r²SCAN+rVV10 predicts that NaCl-type americium antimonide(111) surface (a half-occupied layer of Am termination above Sb) has an electron work function of 2.52 eV.
r2SCAN predicts that CuAl2-type diiron boride(110) surface (2 Fe termination above Fe) has an electron work function of 4.41 eV. In experiments on Fe2B (I4/mcm), the work function is 3.3 eV.
r²SCAN+rVV10 gives ordered GeTe₀.₅Se₀.₅(100) surface in Pm, no. 6 (a half-occupied layer of Ge termination above Se) an electron work function of 5.17 eV.
r2SCAN gives the (11-22) surface of ZrRhSn in P-62c (ending in half a plane of Rh over ZrRh) an electron work function of 3.97 eV.
r2SCAN gives YCo₃(0001) surface in R3̄m, no. 166 (Y termination above 3 Co) an electron work function of 2.46 eV.
r2SCAN predicts that the (0001) surface of Hf2SnC MAX phase in P63/mmc (ending in Sn over Hf) has an electron work function of 5.14 eV.
r2SCAN predicts that SrPd₃O₄(100) surface in Pm3̄n, no. 223 (a half-occupied layer of SrPd₂ termination above PdO₄) has an electron work function of 3.35 eV.
r2SCAN gives Ba₃Al₅(0001) surface in P6₃/mmc, no. 194 (a half-occupied layer of Ba termination above Al) an electron work function of 2.34 eV.
r2SCAN gives Zr₂Co₃Ir(0001) surface in R3̄m, no. 166 (a half-occupied layer of Zr termination above Ir) an electron work function of 4.12 eV.
r2SCAN gives AgAl₃(BO₃)₄(101̄1) surface in R32, no. 155 (O termination above O and Al) an electron work function of 6.89 eV.
r2SCAN predicts that β′-TaRu(001) surface (a half-occupied layer of Ru termination above Ta) has an electron work function of 3.92 eV.
r2SCAN predicts that the (100) surface of VCr2Ga in Ama2 (ending in half a plane of Cr over VCrGa, pattern: 1 of 2 that end so) has an electron work function of 4.15 eV.